Task: estimate the r2SCAN+rVV10 result for β-Hg2MoO4 (space group P21/c).
Answer: volume 17.4 Å³ per atom

Task: estimate the r2SCAN+rVV10 result for KBF₂(OH)₂ (space group P2₁2₁2₁).
Answer: net magnetic moment 0.00 μB per atom